compound & symmetry & case & theory & remark & substitution energy E$_{sub}$ [eV] \\
\hline
Co3Si & P63/mmc & Mo substituting for Co, 1 in 18 & PET-OMat-S (machine-learned potential) & - & 0.46 \\
tetragonal PtPd$_{9}$Ag$_{2}$ & P4/mmm & Cd$_{Ag}$, substitution level 1/4 & vdW-DF3-opt2 & doubtful: it includes the strain energy of another functional's geometry & -0.99 \\
InGa6P3As4 & R3m & Ge substituting for Ga (site 1 of 6), 1 in 18 & PET-OMat-S+D3(BJ) (machine-learned potential) & - & 1.16 \\
L12-ordered Au$_{3}$Cu & - & Re$_{Cu}$, substitution level 1/8 & PBEsol & - & 2.93 \\
rhombohedral Sc$_{3}$VO$_{6}$ & R$\bar{3}$ & Ti$_{V}$ (site 2 of 2), substitution level 1/4 & PBEsol & - & -1.97 \\
trigonal niobium disilicide & P3$_{1}$12 & Ti$_{Nb}$, substitution level 1/9 & r2SCAN & - & -0.04 \\
M-type gadolinium tantalate & - & Pt$_{Ta}$, substitution level 1/4 & PBEsol & - & 10.14 \\
tetragonal Y$_{5}$Zn$_{2}$Bi & I4/mcm & Pd$_{Zn}$, substitution level 1/8 & PBEsol & - & -1.07 \\
rhombohedral KNbO3 & R3m & Sc substituting for Nb, 1 in 7 & r²SCAN-L & doubtful: it includes the strain energy of another functional's geometry & 2.50 \\
hexagonal Y$_{5}$Ge$_{3}$ & P6$_{3}$/mcm & Pt$_{Ge}$, substitution level 1/12 & MACE-MPA-0 (machine-learned potential) & - & 0.05 \\
tetragonal CoCu$_{3}$Al$_{4}$ & P4/mmm & Zn$_{Al}$ (next to 6 Al and 8 Cu), substitution level 1/16 & PBEsol & - & -0.02 \\
half-Heusler ZrPdGe & - & Nb$_{Zr}$, substitution level 1/8 & MS2 & doubtful: it includes the strain energy of another functional's geometry & 1.89 \\